Simulation summary

## orthorhombic (Pca2_1) HfO$_{2}$(111) ferroelectric capacitor with Ru(0001) electrodes at zero bias, 6 cation planes thick, hcp Ru strained to fit the film, abrupt single-domain model, polarization counted from cubic fluorite, with 1/2 N added for each outermost cation at its top interface, polarized away from the top interface
TASK on r2SCAN+rVV10 geometries results
remark: not checked against measurements
internal electric field along the film normal (positive along the polarization): -1.4 MV/cm

## short-circuited W(110)/wurtzite Al$_{0.67}$Sc$_{0.33}$N(0001)/W(110) capacitor, film thickness: 10 cation planes, alloy order: zigzag minority-cation chains, electrodes: bcc W strained to the film, interfaces: abrupt, single domain
PBEsol on r2SCAN+rVV10 geometries results
remark: not checked against measurements
internal electric field along the film normal (positive along the polarization): 2.1 MV/cm

## orthorhombic (Pca2_1) Hf$_{0.5}$Zr$_{0.5}$O$_{2}$(001) ferroelectric capacitor with Mo(110) electrodes at zero bias, 8-cation-plane ordered alloy film, Mo (bcc) strained to match, abrupt contacts, down-polarized single-domain state, P vs. cubic fluorite, top contact with 1/2 added O per terminal cation
TASK on r2SCAN+rVV10 geometries results
remark: not checked against measurements
internal electric field along the film normal (positive along the polarization): 0.7 MV/cm

## TiN/Al$_{0.67}$Sc$_{0.33}$N/TiN stack in short circuit ((0001)-oriented wurtzite film, Ti-terminated (111) electrodes), 8 cation planes thick, ordered alloy with zigzag chains of the rarer cation, rock-salt TiN strained to fit the film, single domain, with Y in place of all the outermost cations at its top interface, polarized away from the top interface
LDA on r2SCAN+rVV10 geometries results
remark: not checked against measurements; the electrode is strained by up to 5.6%; carriers spilled into the film in r2SCAN+rVV10, so barriers and fields reflect a pinned band edge, not the interface
internal electric field along the film normal (positive along the polarization): 13.2 MV/cm

## a shorted capacitor of polar (Pca21) Hf0.5Zr0.5O2 (001) between HfN(001) electrodes, 8 cation planes thick, ordered alloy, rock-salt HfN strained to fit the film, abrupt single-domain model, polarization counted from cubic fluorite
r2SCAN+rVV10 results
remark: not checked against measurements; the film became distorted at an interface
internal electric field along the film normal (positive along the polarization): -5.5 MV/cm

## short-circuited TiN(111)/Hf$_{0.5}$Zr$_{0.5}$O$_{2}$(001)/TiN(111) capacitor with a polar Pca2_1 film and N-terminated electrodes, 8 cation planes thick, ordered alloy, rock-salt TiN strained to fit the film, abrupt single-domain model, polarization counted from cubic fluorite, with 1 O removed for each outermost cation at its top interface, polarized away from the top interface
TASK on r2SCAN+rVV10 geometries results
remark: not checked against measurements
internal electric field along the film normal (positive along the polarization): 13.2 MV/cm

## orthorhombic (Pca2_1) Hf$_{0.5}$Zr$_{0.5}$O$_{2}$(001) ferroelectric capacitor with W(110) electrodes at zero bias, 8 cation layers, chemically ordered alloy, body-centered cubic W strained into lattice match with the film, sharp-interface monodomain model, P relative to Fm-3m fluorite, top-interface O excess of 1/2 per terminating cation, polarized from bottom to top
TASK on r2SCAN+rVV10 geometries results
remark: not checked against measurements
internal electric field along the film normal (positive along the polarization): -0.2 MV/cm

## a shorted capacitor of tetragonal (P4mm) PbZr0.5Ti0.5O3 (001) between Ir(001) electrodes, 17 cation planes thick, ending in (Zr,Ti)O2, ordered alloy, fcc Ir strained to fit the film, abrupt single-domain model
RPBE on r2SCAN+rVV10 geometries results
remark: not checked against measurements; carriers spilled into the film in r2SCAN+rVV10, so barriers and fields reflect a pinned band edge, not the interface
internal electric field along the film normal (positive along the polarization): -3.3 MV/cm

## orthorhombic (Pca2_1) HfO$_{2}$(001) ferroelectric capacitor with Mo(110) electrodes at zero bias, film thickness 8 cation planes, BCC Mo electrodes strained to the film, sharp interfaces, single domain, cubic fluorite reference for P
r2SCAN+rVV10 results
remark: not checked against measurements
internal electric field along the film normal (positive along the polarization): 2.5 MV/cm

## PbTiO$_{3}$(001) thin-film capacitor (polar tetragonal P4mm phase) with Co-terminated CoAl(001) electrodes at zero bias (short circuit), film of 16 cation layers, bottom termination TiO$_{2}$, top termination PbO, CsCl-structure CoAl electrodes matched to the film lattice, ideal abrupt interfaces, single-domain, P directed toward the bottom interface
RPBE on r2SCAN+rVV10 geometries results
remark: not checked against measurements; sensitive to spin; carriers spilled into the film in r2SCAN+rVV10, so barriers and fields reflect a pinned band edge, not the interface
internal electric field along the film normal (positive along the polarization): -3.0 MV/cm

## shorted capacitor of monoclinic (P21/c) ZrO2 (001) between RuAl(110) electrodes, 8 cation planes thick, clamped to the polar phase's lattice, twofold axis a along the polar phase's long axis, CsCl-type RuAl strained to fit the film, abrupt single-domain model
r2SCAN+rVV10 results
remark: not checked against measurements
magnitude of the normal component of the electric field within the film: 0.5 MV/cm

## shorted Hf$_{0.5}$Zr$_{0.5}$O$_{2}$ FeCAP (Pca21 phase, (001) orientation) with RuAl(110) on both sides, 8 cation planes thick, ordered alloy, CsCl-type RuAl strained to fit the film, abrupt single-domain model, polarization counted from cubic fluorite, with 1 O removed for each outermost cation at its top interface, polarized away from the top interface
RPBE on r2SCAN+rVV10 geometries results
remark: not checked against measurements
internal electric field along the film normal (positive along the polarization): 1.6 MV/cm

## short-circuited Rh(111)/wurtzite Zn$_{0.67}$Mg$_{0.33}$O(0001)/Rh(111) capacitor, t$_{FE}$ = 8 cation layers, ordered alloy (minority-cation zigzag chains), Rh (fcc) strained to the FE, abrupt interfaces, single domain
r2SCAN+rVV10 results
remark: not checked against measurements; a band edge is near the Fermi level in r2SCAN+rVV10, so carriers may spill into the film
internal electric field along the film normal (positive along the polarization): 3.1 MV/cm

## short-circuited TaN(111)/Hf$_{0.5}$Zr$_{0.5}$O$_{2}$(001)/TaN(111) capacitor with a polar Pca2_1 film and Ta-terminated electrodes, film: 8 cation layers of ordered alloy, electrodes: rock-salt TaN strained to film, model: abrupt and single-domain, P reference: cubic fluorite, top interface: 1/2 O added per outermost cation, P direction: toward top
TASK on r2SCAN+rVV10 geometries results
remark: not checked against measurements; an electrode reconstructed
internal electric field along the film normal (positive along the polarization): 0.5 MV/cm

## short-circuited IrO$_{2}$(100)/Hf$_{0.5}$Zr$_{0.5}$O$_{2}$(001)/IrO$_{2}$(100) capacitor with a polar Pca2_1 film and O-terminated electrodes, 8 cation planes thick, ordered alloy, rutile IrO2 strained to fit the film, abrupt single-domain model, polarization counted from cubic fluorite, with 1/2 O removed and 1/2 F added for each outermost cation at its top interface, polarized away from the top interface
r2SCAN+rVV10 results
remark: not checked against measurements
internal electric field along the film normal (positive along the polarization): -7.1 MV/cm

## P42/nmc-phase ZrO$_{2}$(100) slab between two N-terminated TiN(111) contacts held at the same potential, 8 cation planes, film clamped to the polar phase's lattice, pseudocubic indices, fourfold axis in-plane along the polar phase's long axis, rock-salt TiN strained to the film, abrupt single-domain model
r2SCAN+rVV10 results
remark: not checked against measurements; an electrode reconstructed
magnitude of the normal component of the electric field within the film: 0.0 MV/cm